With r²SCAN, we obtain for the trimolybdenum silicide/silicon(111) interface, with interfacial Hf a γ_int of 0.81 J/m².